Calculated properties

* InGaSb2 in Cm, R3m order: DFT (r2SCAN) energy relative to the P1 order 9.511 meV/atom